DFT results

| compound | space group | system | method | result | observed |
|---|---|---|---|---|---|
| Co$_4$FePt$_3$ | No. 139 | (001)-plane biaxial strain: +1% | GGA-PBE | N(E$_F$) 1.203 states/eV per atom; largest local spin magnetic moment μ$_{spin}$ 2.994 Bohr magnetons; half-trace of the in-plane stress tensor (compression negative) 2.491 GPa | - |
| ZnSnS2 | Pm | - | MACE-MPA-0 (machine-learned potential) | lowest optical-branch frequency at the BZ center (negative for an imaginary mode) 70.25 cm-1 | - |
| ZrO2 | P42/nmc | - | WC | E$_{form}$ -3.70 eV/atom | ZrO2 (monoclinic, P21/c): formation enthalpy -258.5 kcal/mol (298 K) |
| W$_3$GeSi$_5$ | No. 44 | - | PET-MAD-S 1.6 (machine-learned potential) | lowest optical-branch frequency at the BZ center (negative for an imaginary mode) 132.3 cm-1 | - |
| Zn$_2$PbO$_4$ | No. 227 | - | mBJ | hole effective mass (harmonic mean over directions) 2.236 m_0 | - |
| HfTi4C2N3 | R3m | - | GFN1-xTB (tight binding) | V/N 9.8 A^3/atom | - |
| GaAl$_2$SbAs$_2$ | No. 119 | external pressure of 2 GPa | SevenNet-l3i5 (machine-learned potential) | V/N 25.2 A^3/atom | - |
| Ni$_8$GeSi$_7$ | No. 8 | - | r²SCAN | N(E) within ~0.4 eV of E$_F$ 0.262 states/eV per atom | - |